Relaxed structures from a DFT study of interstitial H near the interface of SiO2 on Si(001)

They can include metastable forms and reference structures, such as a clean host or a free molecule. Learned potentials proposed many of the starting structures, and made any amorphous part.

A periodic cell (H13O172Si332, net moment 1 μB), relaxed in HSE06:
517
Lattice="12.1738 12.1738 0 -12.1738 12.1738 0 -0.3008 0.1299 29.8115" pbc="T T T"
O 0.971 8.332 0.036
O 0.971 20.507 0.035
O 5.983 6.083 0.134
Si -2.801 11.264 0.135
Si 9.371 11.266 0.134
O 5.984 18.257 0.134
O -8.347 13.553 0.251
O 3.825 13.553 0.255
Si 2.465 8.957 0.422
Si 2.465 21.131 0.421
O -1.738 10.117 0.516
O -1.739 22.293 0.515
Si -9.899 13.1 0.569
Si 2.272 13.1 0.57
Si 4.493 5.562 0.651
Si -4.704 6.628 0.697
Si -0.445 7.687 0.658
Si -5.042 10.573 0.656
Si 7.131 10.573 0.658
Si -6.868 14.094 0.718
Si 5.303 14.093 0.724
Si 4.494 17.736 0.651
Si -4.704 18.798 0.699
Si -0.446 19.863 0.656
Si -0.261 3.914 0.769
Si -0.261 16.089 0.769
Si -2.606 3.299 0.93
Si -2.606 15.472 0.93
O -2.303 12.505 1.024
O 9.869 12.506 1.024
Si -9.842 10.984 1.705
Si 2.33 10.985 1.706
Si 3.525 7.346 1.839
Si 3.524 19.52 1.838
Si -1.257 9.441 1.95
Si -6.05 12.255 1.949
Si -1.258 21.617 1.948
Si 1.124 2.437 1.974
Si -0.068 5.879 2.009
Si -4.962 8.597 1.957
Si 7.213 8.596 1.957
Si 6.123 12.254 1.952
Si 1.123 14.611 1.975
Si -0.069 18.054 2.007
Si -3.753 4.979 2.064
Si -7.345 15.916 2.079
Si 4.828 15.917 2.082
Si -3.754 17.151 2.066
Si -2.509 13.578 2.242
Si 9.664 13.578 2.243
Si 0.525 10.418 3.188
Si -7.991 11.562 3.164
Si 4.181 11.562 3.166
Si 0.526 22.593 3.187
Si 2.929 3.146 3.33
Si 1.773 6.646 3.276
Si -6.844 8.014 3.255
Si 5.331 8.014 3.256
Si 2.928 15.32 3.331
Si 1.773 18.821 3.275
Si -1.919 5.563 3.41
Si -3.127 9.097 3.353
Si 9.047 9.098 3.352
Si -5.528 16.462 3.427
Si 6.647 16.464 3.427
Si -1.919 17.737 3.41
Si -0.584 1.783 3.466
Si -4.363 12.865 3.457
Si 7.811 12.865 3.458
Si -0.585 13.957 3.466
Si 1.133 8.551 4.56
Si -7.417 9.806 4.644
Si 4.756 9.806 4.645
Si -8.622 13.398 4.573
Si 3.551 13.399 4.574
Si 1.133 20.725 4.559
Si -1.292 3.681 4.705
Si 2.37 4.921 4.735
Si -6.178 6.184 4.654
Si 5.995 6.183 4.654
Si -3.728 10.964 4.688
Si 8.446 10.964 4.688
Si -0.045 12.111 4.74
Si -1.292 15.855 4.705
Si 2.369 17.096 4.735
Si -0.044 24.285 4.739
Si -2.517 7.349 4.78
Si -4.967 14.66 4.803
Si 7.208 14.661 4.803
Si -2.516 19.523 4.779
Si 4.206 5.532 6.05
Si -0.645 7.975 6.032
Si 2.935 9.158 5.987
Si -5.577 10.37 6.024
Si 6.597 10.37 6.024
Si -10.389 12.787 6.027
Si 1.785 12.787 6.028
Si -6.84 14.011 6.031
Si 5.334 14.012 6.031
Si 4.205 17.707 6.049
Si -0.645 20.149 6.032
Si 2.935 21.333 5.986
Si -3.104 3.077 6.088
Si 0.525 4.308 6.055
Si -4.371 6.739 6.07
Si -1.909 11.559 6.06
Si 10.265 11.559 6.06
Si -3.105 15.251 6.087
Si 0.525 16.483 6.055
Si -4.371 18.913 6.07
Si 1.145 2.457 7.373
Si -3.743 4.906 7.419
Si -0.071 6.137 7.396
Si 3.569 7.355 7.387
Si -4.968 8.561 7.418
Si 7.205 8.561 7.417
Si -1.292 9.758 7.427
Si -9.814 10.969 7.388
Si 2.36 10.969 7.387
Si -6.188 12.198 7.385
Si 5.987 12.198 7.385
Si -2.504 13.406 7.404
Si 9.671 13.406 7.404
Si 1.144 14.632 7.373
Si -7.396 15.852 7.387
Si 4.777 15.853 7.387
Si -3.743 17.08 7.419
Si -0.071 18.311 7.397
Si 3.569 19.529 7.386
Si -1.292 21.932 7.428
Si -0.678 1.86 8.745
Si -4.351 12.814 8.736
Si 7.824 12.814 8.736
Si -0.679 14.035 8.745
Si -9.217 15.253 8.742
Si 2.957 15.254 8.742
Si -1.902 5.524 8.751
Si 1.753 6.727 8.751
Si -6.785 7.939 8.772
Si 5.389 7.939 8.773
Si -3.13 9.146 8.776
Si 0.532 10.398 8.761
Si -8.001 11.576 8.752
Si 4.173 11.577 8.751
Si -5.573 16.447 8.759
Si 6.601 16.447 8.759
Si -1.902 17.698 8.751
Si 1.754 18.901 8.751
Si -3.13 21.319 8.776
Si 0.532 22.571 8.762
Si -1.277 3.694 10.104
Si 2.37 4.899 10.11
Si -2.538 7.305 10.134
Si 1.122 8.55 10.091
Si -7.391 9.767 10.116
Si 4.783 9.768 10.115
Si -3.739 11 10.099
Si 8.434 10.999 10.099
Si -12.25 12.23 10.117
Si -0.077 12.231 10.115
Si -8.614 13.421 10.093
Si 3.561 13.422 10.091
Si -4.943 14.634 10.112
Si 7.233 14.634 10.111
Si -1.278 15.868 10.105
Si 2.37 17.073 10.111
Si -6.188 18.266 10.131
Si 5.986 18.266 10.132
Si -2.538 19.479 10.135
Si 1.122 20.723 10.091
Si 2.946 9.139 11.438
Si -6.784 14.021 11.443
Si 5.392 14.02 11.441
Si 2.946 21.311 11.438
Si -3.112 3.103 11.46
Si 0.566 4.274 11.469
Si 4.166 5.494 11.514
Si -4.359 6.676 11.504
Si -0.697 7.927 11.452
Si -5.565 10.397 11.455
Si 6.608 10.399 11.456
Si -1.917 11.63 11.452
Si 10.257 11.627 11.452
Si -10.431 12.836 11.48
Si 1.743 12.838 11.477
Si -3.114 15.278 11.461
Si 0.565 16.45 11.469
Si 4.168 17.668 11.515
Si -4.36 18.849 11.504
Si -0.697 20.101 11.453
Si -0.037 6.101 12.799
Si 3.528 7.346 12.844
Si -4.988 8.548 12.775
Si 7.183 8.548 12.774
Si -1.344 9.769 12.757
Si -9.847 10.959 12.761
Si 2.327 10.963 12.757
Si -6.18 12.224 12.819
Si 5.996 12.225 12.821
Si -2.496 13.474 12.816
Si 9.678 13.473 12.814
Si -7.374 15.813 12.842
Si 4.805 15.811 12.842
Si -0.039 18.276 12.802
Si 3.528 19.52 12.845
Si -1.344 21.941 12.76
Si 1.182 2.482 12.888
Si -3.73 4.861 12.912
Si 1.182 14.658 12.886
Si -3.733 17.035 12.913
Si -6.803 7.978 14.15
Si -3.187 9.2 14.104
Si 8.983 9.199 14.102
Si 0.497 10.324 14.077
Si -8.037 11.553 14.116
Si 4.136 11.555 14.114
Si -4.35 12.922 14.149
Si 0.497 22.493 14.083
Si -0.682 1.899 14.206
Si -1.819 5.508 14.174
Si 1.733 6.694 14.236
Si 5.371 7.977 14.15
Si 7.828 12.926 14.153
Si -0.681 14.08 14.207
Si -1.823 17.683 14.176
Si 1.733 18.867 14.238
Si -9.128 15.185 14.281
Si 3.049 15.184 14.277
Si -5.604 16.399 14.271
Si 6.576 16.395 14.271
Si -2.456 7.403 15.413
Si -3.806 11.067 15.421
Si 8.37 11.067 15.419
Si -0.103 12.152 15.406
Si -2.468 19.575 15.415
Si -0.104 24.32 15.411
Si -6.197 6.164 15.473
Si 1.05 8.543 15.541
Si -7.404 9.783 15.527
Si 4.768 9.784 15.524
Si -6.202 18.34 15.481
Si 1.047 20.711 15.549
Si -1.253 3.711 15.627
Si 2.497 4.893 15.591
Si -8.587 13.269 15.614
Si 3.588 13.271 15.613
Si -1.253 15.892 15.633
Si 2.502 17.063 15.588
Si -5.037 14.563 15.732
Si 7.145 14.565 15.742
Si -4.231 6.595 16.631
Si -4.237 18.767 16.646
Si 6.434 10.93 16.743
Si -1.894 11.431 16.707
Si 10.28 11.422 16.713
Si -9.342 9.347 16.802
Si 2.832 9.348 16.8
Si -5.738 10.925 16.754
Si -10.399 12.268 16.795
Si 1.775 12.269 16.791
Si -3.289 3.559 16.878
Si 0.681 4.316 16.919
Si -0.924 8.455 16.864
Si -3.3 15.726 16.866
Si 0.69 16.492 16.923
Si -0.934 20.618 16.866
Si 4.301 5.571 17.001
Si -6.645 13.212 16.986
Si 5.53 13.215 16.986
Si 4.308 17.742 16.994
O -3.883 5.07 17.108
O -3.893 17.236 17.111
O -1.437 9.95 17.229
O -1.439 22.115 17.239
O -9.85 10.813 17.303
O 2.325 10.815 17.3
O 0.398 5.763 17.605
O 0.44 17.944 17.616
H -7.385 16.518 17.697
H 4.796 16.515 17.691
O -4.324 7.634 17.885
H -2.137 12.309 17.881
H 10.035 12.3 17.887
O -4.326 19.802 17.906
O 3.075 8.414 18.137
O -5.297 10.157 18.148
O 6.876 10.159 18.135
O 3.083 20.587 18.137
O 1.055 3.332 18.166
O -10.902 12.928 18.194
O 1.268 12.924 18.19
O 1.052 15.501 18.169
O -2.954 3.115 18.419
O -0.831 7.835 18.37
O -2.983 15.248 18.401
O -0.862 19.978 18.365
Si 4.148 7.298 18.64
Si 4.155 19.467 18.633
Si -0.471 6.343 18.833
Si -5.143 8.679 18.793
Si 7.022 8.689 18.793
Si -0.476 18.491 18.826
O -6.628 8.066 18.941
O 5.538 8.076 18.939
O -1.784 17.562 18.918
Si 1.59 2.084 19.035
O -1.81 5.471 18.983
Si 1.586 14.251 19.034
Si -7.571 13.497 19.2
Si 4.604 13.5 19.202
O 3.196 14.346 19.232
O -8.974 14.353 19.231
Si -2.507 4.151 19.591
Si -2.516 16.28 19.567
O -7.869 12.009 19.809
O 4.318 12.011 19.816
O 3.734 6.721 20.124
O 3.733 18.882 20.113
O 0.401 6.337 20.17
O -4.341 8.826 20.183
O 7.806 8.868 20.189
O -6.538 14.268 20.181
O 5.628 14.282 20.184
O 0.353 18.495 20.188
O 0.785 1.978 20.435
O -3.765 4.638 20.449
O 0.781 14.138 20.434
O -3.769 16.792 20.421
O -1.409 3.411 20.476
O -1.435 15.539 20.468
H -10.052 10.998 20.622
H 2.134 10.996 20.62
H -2.754 19.217 20.601
O -6.084 17.906 20.791
O 6.091 17.921 20.802
H 2.434 20.059 21.022
H 2.416 7.947 21.066
O -3.456 11.134 21.14
O 8.706 11.167 21.138
Si -8.719 11.392 21.071
Si 3.465 11.388 21.073
O 10.588 13.052 21.136
O -4.169 13.625 21.101
O 8.002 13.658 21.1
Si -0.635 2.199 21.173
O -1.577 13.019 21.156
Si -0.639 14.349 21.175
Si 4.721 6.36 21.38
Si 4.712 18.532 21.38
Si -4.901 4.927 21.532
Si -4.055 9.685 21.522
Si 8.117 9.717 21.529
Si -5.623 14.185 21.509
Si 6.545 14.204 21.512
Si -4.897 17.086 21.515
Si 0.541 6.958 21.648
O 1.716 8.058 21.714
O -7.96 10.117 21.709
O 4.223 10.107 21.704
Si -3.058 12.597 21.669
Si 9.113 12.629 21.663
Si 0.545 19.135 21.653
O 1.746 20.207 21.676
O -0.841 7.665 22.059
O -5.454 15.682 22.093
O 6.705 15.698 22.103
O -0.798 19.89 22.095
O -7.139 7.701 22.201
O 5.065 7.702 22.199
O -8.83 12.538 22.212
O 3.352 12.529 22.219
O 4.023 5.239 22.303
O -5.451 9.794 22.311
O 6.731 9.813 22.338
O 4.016 17.403 22.297
O -2.984 9.007 22.499
O -2.966 21.221 22.491
O 0.801 5.699 22.627
Si -6.941 9.254 22.599
Si 5.243 9.255 22.604
O -6.318 13.251 22.644
O 5.857 13.262 22.645
O 0.797 17.877 22.635
O -0.396 2.654 22.705
O -0.396 14.829 22.698
O -4.396 5.817 22.785
O -4.396 17.978 22.769
O -2.201 4.565 23.21
Si -1.786 8.233 23.22
Si -7.842 13.317 23.216
Si 4.335 13.318 23.222
O -8.272 14.866 23.176
O 3.892 14.863 23.183
O -2.188 16.756 23.203
Si -1.782 20.436 23.23
O -3.134 12.688 23.284
O 9.046 12.719 23.278
Si 3.889 4.242 23.569
Si 3.884 16.415 23.571
Si -1.158 3.511 23.846
Si -1.161 15.686 23.836
Si -3.212 5.64 23.872
Si -3.211 17.823 23.858
O -2.432 7.029 24.096
O -2.448 19.223 24.077
Si 1.091 5.321 24.159
O -0.91 9.154 24.228
O -7.176 9.419 24.199
O 4.992 9.415 24.203
Si 1.085 17.494 24.166
O 2.473 4.525 24.272
O 2.471 16.704 24.277
O -0.922 21.349 24.255
O -0.862 12.423 24.482
O 11.301 12.41 24.494
Si -2.315 13.111 24.601
Si 9.857 13.115 24.608
O -0.069 4.33 24.711
O -7.939 12.637 24.689
O 4.244 12.638 24.695
O -2.067 14.7 24.733
O -0.07 16.493 24.712
O -7.12 16.7 24.662
O 5.051 16.702 24.661
O -2.05 2.524 24.758
O 1.153 6.675 25.02
O -10.48 11.994 24.988
O 1.702 11.999 24.983
O 1.138 18.846 25.031
O 4.806 7.054 25.165
O 4.806 19.231 25.161
O -3.763 5.11 25.285
O -3.758 17.295 25.276
Si -6.737 8.51 25.47
Si 5.434 8.508 25.474
O -5.115 8.506 25.635
O 7.058 8.507 25.639
Si -11.952 12.155 25.639
Si 0.228 12.156 25.627
Si -0.996 9.373 25.838
Si -9.088 12.281 25.774
Si 3.091 12.283 25.776
Si 4.954 5.609 25.86
O -3.092 12.635 25.912
O 9.061 12.633 25.905
Si 4.951 17.786 25.858
Si -1.001 21.554 25.866
O -2.582 9.415 26.121
O -2.587 21.591 26.151
O -0.244 10.744 26.301
O -0.247 22.924 26.33
Si 1.131 7.375 26.471
O 2.263 8.528 26.512
Si 1.127 19.549 26.48
O 2.263 20.699 26.512
O 0.322 1.31 26.6
O -0.299 8.13 26.627
Si -4.097 9.273 26.643
O 0.325 13.479 26.598
O -0.3 20.308 26.643
O -5.886 5.732 26.742
Si 8.067 9.273 26.656
O -8.863 11.01 26.738
O 3.311 11.011 26.741
O -9.26 13.569 26.749
Si -4.407 17.252 26.748
O -5.881 17.902 26.741
Si -4.414 5.076 26.756
O 3.696 5.214 26.77
O -4.698 10.766 26.83
O 7.465 10.765 26.84
O 2.916 13.57 26.751
O 3.691 17.393 26.768
O -7.361 8.986 26.89
O 4.812 8.985 26.893
Si -3.875 12.107 27.199
Si 8.289 12.107 27.201
O -4.691 15.735 27.206
O 7.47 15.735 27.213
Si -8.855 9.486 27.266
Si 3.318 9.487 27.268
Si -10.607 14.101 27.482
Si 1.567 14.099 27.481
O 1.758 3.547 27.639
O 1.406 6.202 27.573
O 1.757 15.72 27.638
O 1.405 18.376 27.581
Si 2.493 5.002 27.815
O -3.447 5.891 27.773
O -4.877 13.223 27.775
O 7.289 13.223 27.78
Si 2.492 17.175 27.816
O -3.443 18.068 27.767
O -4.005 8.482 28.047
O -4.023 20.653 28.058
O -2.84 11.733 28.381
O 9.329 11.737 28.38
Si -4.873 14.7 28.424
Si 7.295 14.699 28.431
Si -3.435 7.162 28.809
Si -3.438 19.333 28.811
O -9.165 9.392 28.854
O 3.007 9.393 28.856
O -10.885 13.39 28.911
O 1.288 13.391 28.911
H -0.166 4.278 29.17
H -6.131 10.488 29.227
H 6.039 10.488 29.23
H -0.166 16.451 29.17
O 3.173 5.177 29.276
O -1.91 7.431 29.35
O -6.268 14.775 29.26
O 5.903 14.775 29.268
O 3.176 17.346 29.276
O -1.913 19.608 29.349
O -3.611 14.997 29.379
O 8.561 14.996 29.381
